- InGaSe2 in P4/mmm: rSCAN (remark: doubtful: it includes the strain energy of another functional's geometry) E_mix (ref. InSe and GaSe, both Fm-3m) 13.70 meV atom⁻¹